## the gas-phase dissociation RuO → Ru + O
ωB97M-V//ωB97X-D3(BJ) results
remark: not checked against measurements; an atom's spin-orbit lowering may be too small
ΔE_diss(0 K): 4.66 eV

## gas-phase dissociation ZnMe(SiH3) → ZnMe + SiH3
ωB97M-V//ωB97X-D3(BJ) results
remark: not checked against measurements
ΔE_diss(0 K): 3.03 eV

## gas-phase dissociation Ge(dmamp)2 → Ge(dmamp) + dmamp, dmamp: 1-dimethylamino-2-methyl-2-propoxo
PBE0-D3(BJ)//ωB97X-D3(BJ) results
remark: not checked against measurements
ΔE_diss(0 K): 3.84 eV

## gas-phase dissociation Co(CO)(NO)(NCMe) → Co(NO)(NCMe) + CO, NCMe: acetonitrile
B2GP-PLYP-D3(BJ)//ωB97X-D3(BJ) results
remark: not checked against measurements
ΔE_diss(0 K): 1.76 eV

## gas-phase dissociation Nb(NtBu)(OH)2 → Nb(NtBu)(OH) + OH
B2GP-PLYP-D3(BJ)//ωB97X-D3(BJ) results
remark: not checked against measurements; a ground state's spin is unsure
ΔE_diss(0 K): 5.41 eV

## gas-phase dissociation Fe(C4H6) → Fe + 1,3-C4H6, ligand: butadiene
r2SCAN-D4//ωB97X-D3(BJ) results
remark: not checked against measurements
ΔE_diss(0 K): 1.59 eV

## gas-phase HfCl(OH)2 fragmentation yielding HfCl(OH) and OH
B2GP-PLYP-D3(BJ)//ωB97X-D3(BJ) results
remark: not checked against measurements; the spin-orbit correction may lower a closed shell slightly too much
ΔE_diss(0 K): 5.56 eV

## dissociation of GaBrI into GaI and Br in the gas phase
CCSD(T)//ωB97X-D3(BJ) results
remark: not checked against measurements
ΔE_diss(0 K): 1.59 eV

## the gas-phase dissociation InCl2(dmp) → InCl2 + dmp, dmp: 3-dimethylaminopropyl
PBE0-D3(BJ)//ωB97X-D3(BJ) results
remark: not checked against measurements
ΔE_diss(0 K): 3.39 eV

## dissociation of HOBr into BrO and H in the gas phase
B2GP-PLYP-D3(BJ)//ωB97X-D3(BJ) results
remark: not checked against measurements
ΔE_diss(0 K): 4.09 eV

## dissociation of NbF4Cl into NbF3Cl and F in the gas phase
r2SCAN-D4//ωB97X-D3(BJ) results
remark: not checked against measurements
ΔE_diss(0 K): 5.36 eV

## dissociation of InF2I into InF2 and I in the gas phase
r2SCAN-D4//ωB97X-D3(BJ) results
remark: not checked against measurements
ΔE_diss(0 K): 2.53 eV

## dissociation of FeF2 into FeF and F in the gas phase
B2GP-PLYP-D3(BJ)//ωB97X-D3(BJ) results
remark: not checked against measurements; a ground state's spin is unsure
ΔE_diss(0 K): 5.69 eV

## dissociation of gaseous (CH2SiH3)2 into two CH2SiH3 fragments, parent molecule: 1,4-disilabutane
CCSD(T)//ωB97X-D3(BJ) results
remark: not checked against measurements
ΔE_diss(0 K): 3.52 eV

## dissociation of CH2FCl into CHFCl and H in the gas phase
CCSD(T)//ωB97X-D3(BJ) results
remark: not checked against measurements
ΔE_diss(0 K): 4.20 eV

## dissociation of MoOI2 into MoI2 and O in the gas phase
B2GP-PLYP-D3(BJ)//ωB97X-D3(BJ) results
remark: not checked against measurements
ΔE_diss(0 K): 6.86 eV

## gas-phase dissociation SiMe2Br → SiMe2 + Br
CCSD(T)//ωB97X-D3(BJ) results
remark: not checked against measurements
ΔE_diss(0 K): 3.02 eV

## gas-phase dissociation TiMeF3 → TiMeF2 + F
ωB97M-V//ωB97X-D3(BJ) results
remark: not checked against measurements
ΔE_diss(0 K): 5.90 eV

## dissociation of CH2FCF2 into CH2FCF and F in the gas phase, parent molecule: 1,1,2-trifluoroethyl radical
B2GP-PLYP-D3(BJ)//ωB97X-D3(BJ) results
remark: not checked against measurements
ΔE_diss(0 K): 4.63 eV

## gas-phase dissociation TaMe3 → TaMe2 + CH3
PBE0-D3(BJ)//ωB97X-D3(BJ) results
remark: not checked against measurements; a ground state's spin is unsure
ΔE_diss(0 K): 3.11 eV

## gas-phase SnH(NH2)3 fragmentation yielding SnH(NH2)2 and NH2
PBE0-D3(BJ)//ωB97X-D3(BJ) results
remark: not checked against measurements
ΔE_diss(0 K): 3.00 eV

## dissociation of TaH5 into TaH4 and H in the gas phase
B2GP-PLYP-D3(BJ)//ωB97X-D3(BJ) results
remark: not checked against measurements
ΔE_diss(0 K): 2.61 eV

## the gas-phase dissociation C5F10O → (CF3)2CFCO + CF3, parent molecule: perfluoro(3-methyl-2-butanone)
r2SCAN-D4//ωB97X-D3(BJ) results
remark: not checked against measurements
ΔE_diss(0 K): 3.19 eV

## dissociation of SiFBr2I into SiBr2I and F in the gas phase
PBE0-D3(BJ)//ωB97X-D3(BJ) results
remark: not checked against measurements
ΔE_diss(0 K): 6.03 eV

## gas-phase dissociation GeMe2(OMe) → GeMe2 + OCH3
CCSD(T)//ωB97X-D3(BJ) results
remark: not checked against measurements; a structure keeps a stray imaginary mode
ΔE_diss(0 K): 2.73 eV

## dissociation of SiH3(NiPr2) into SiH2(NiPr2) and H in the gas phase
ωB97M-V//ωB97X-D3(BJ) results
remark: not checked against measurements
ΔE_diss(0 K): 3.80 eV

## dissociation of WF3Cl2 into WF2Cl2 and F in the gas phase
ωB97M-V//ωB97X-D3(BJ) results
remark: not checked against measurements
ΔE_diss(0 K): 4.76 eV

## gas-phase dissociation Ti(OEt)2 → Ti(OEt) + OEt
ωB97M-V//ωB97X-D3(BJ) results
remark: not checked against measurements; a ground state's spin is unsure; a structure keeps a stray imaginary mode
ΔE_diss(0 K): 4.85 eV

## gas-phase dissociation ZnEt(OtBu) → Zn(OtBu) + C2H5
B2GP-PLYP-D3(BJ)//ωB97X-D3(BJ) results
remark: not checked against measurements
ΔE_diss(0 K): 2.91 eV

## gas-phase FeO(OH) fragmentation yielding FeO and OH
B2GP-PLYP-D3(BJ)//ωB97X-D3(BJ) results
remark: not checked against measurements; the double hybrid and the other functionals disagree; a ground state's spin is unsure
ΔE_diss(0 K): 4.42 eV

## gas-phase dissociation GaMe(NH2)2 → GaMe(NH2) + NH2
ωB97M-V//ωB97X-D3(BJ) results
remark: not checked against measurements
ΔE_diss(0 K): 3.88 eV

## gas-phase fragmentation of Au(N2) into atomic gold and N2
B2GP-PLYP-D3(BJ)//ωB97X-D3(BJ) results
remark: not checked against measurements
ΔE_diss(0 K): 0.04 eV